1. Mg3La4Sc, thin film exposing the (110) face, ~11 Å thick: SOGGA work function 2.98 eV
2. Nb3WMo6 (P21/m), (100) surface, 15.0 Å slab: hybrid DFT (HSE06) work function 3.53 eV
3. KNa2 (P63/mmc), (10-10) surface, 19.0 Å slab: SOGGA work function 2.42 eV
4. LaZr2Ga2 (I4/mmm), (100) surface, 4.3 Å film: r2SCAN+SOC work function 3.24 eV
5. MgScPt (Pnma), (001) surface, 16.5 Å slab: DFT (LDA) work function 3.59 eV
6. La2AlSi (Amm2), (010) surface, 9.0 Å film: r2SCAN+SOC work function 3.05 eV
7. V4InAlC2 (P-6m2), (11-20) surface, 4.4 Å slab: DFT (r2SCAN) work function 4.22 eV
8. Hf3Zr3GaSb2 (P-62m), (10-10) surface, 19.5 Å slab: DFT (r2SCAN) work function 3.68 eV